Computed values

crystal & system & theory & remark & energy relative to the polar form [meV per 8-atom cell] \\
\hline
2D NbOI$_2$ (monolayer, NbOI$_2$ prototype) & at -2% strain along the halogen-bridged axis with the other axis held, in a form with no polar shift, on the polar form's lattice & HSE06 on r²SCAN+rVV10 geometries & not checked against measurements & 58.50 \\
1L NbOFCl (NbOI$_2$ prototype) with alternating Cl and F bridges and Cl-bridged metal dimers & undistorted form, lattice and atoms fully relaxed & r²SCAN+rVV10 & not checked against measurements & 12.11 \\